Computed values

crystal  case  method  smallest ∠(F–Si–N) [°]  widest F–Si–N angle [°]  ∠N–Si–N [°]
gaseous SiF3(iPr-amd)⁺  doublet, cation of: (N,N'-diisopropylacetamidinato)trifluorosilane  ωB97X-D3(BJ)  88  159  65